DFT results

We ran DFT-r2SCAN on Ba₄CuZn₃Si₁₉ (space group R3c, #161) and found that its average volume per atom is 20.8 Å^3/atom. When Gd₂NH₃ (space group Pn3̄m, #224) is calculated with DFT-r2SCAN, the G is 63 GPa and the elastic modulus (E) is 156 GPa. When a (0001)-oriented Ca₂₃HgSb₈(BO₃)₈ surface (space group P3m1, #156) is calculated with DFT-r2SCAN (remark: perhaps lowered by a distortion), the surface formation energy is 0.86 J/m². We ran DFT-r2SCAN on Ti3Cd2B4 (space group P-3m1) and found that its theoretical density is 6.23 g cm⁻³, its decomposition energy ΔEd (compound minus competing phases) is 18 meV atom⁻¹, its atomization energy per atom is 5.30 eV per atom and its N(EF) is 0.23 per eV per atom.